{"formula": "trigonal BaPtSeO₆", "sg": "No. 149", "xc": "r2SCAN", "electron effective mass [m0]": 1.30}
{"formula": "Ba6As3P", "sg": "P21/c", "xc": "r2SCAN+rVV10", "electron effective mass [m0]": 0.29}
{"formula": "monoclinic Cs₃Ba₂USe₆", "sg": "No. 12", "xc": "r2SCAN+rVV10", "electron effective mass [m0]": 8.20}
{"formula": "triclinic C₂₀H₂₀N₂O₈Zn", "sg": "No. 2", "xc": "r2SCAN+rVV10", "electron effective mass [m0]": 4.80}
{"formula": "RaPuBr6", "sg": "R-3", "xc": "r2SCAN+rVV10", "electron effective mass [m0]": 14.00}
{"formula": "monoclinic SrCuAlTe₃", "sg": "No. 11", "xc": "r2SCAN+rVV10", "electron effective mass [m0]": 0.49}
{"formula": "hexagonal WMoTe₂Se₂", "sg": "No. 187", "xc": "r2SCAN+rVV10", "electron effective mass [m0]": 0.47}
{"formula": "laihunite (Fe₃Si₂O₈)", "xc": "r2SCAN+U", "electron effective mass [m0]": 21.00}
{"formula": "C13H19NO4S", "sg": "P21", "xc": "r2SCAN+rVV10", "electron effective mass [m0]": 24.00}
{"formula": "monoclinic Cs₂TlBr₃", "sg": "No. 12", "xc": "r2SCAN+rVV10", "electron effective mass [m0]": 0.67}
{"formula": "C5H7N3O3", "sg": "P21/c", "xc": "r2SCAN+rVV10", "electron effective mass [m0]": 8.80}
{"formula": "rhombohedral CrMoF₆", "sg": "No. 148", "xc": "r2SCAN+U", "electron effective mass [m0]": 1.90}
{"formula": "Rb3LaAc2Te6", "sg": "C2/m", "xc": "r2SCAN+rVV10", "electron effective mass [m0]": 0.54}
{"formula": "SiCl2", "sg": "C2/c", "xc": "r2SCAN+rVV10", "electron effective mass [m0]": 2.70}
{"formula": "Rb3Y2BiSe6", "sg": "C2/m", "xc": "r2SCAN+rVV10", "electron effective mass [m0]": 0.77}
{"formula": "monoclinic C₁₃H₉NOS", "sg": "No. 4", "xc": "r2SCAN+rVV10", "electron effective mass [m0]": 15.00}